GeSi2 [Imma] (at 6 GPa) was studied in GFN1-xTB (tight binding), where its calculated direct band gap equals 0.566 eV.
Al3YN4 [No. 221] (at the lattice parameters of ScAl3N4) was studied in HSE06, where its calculated direct band gap equals 2.986 eV.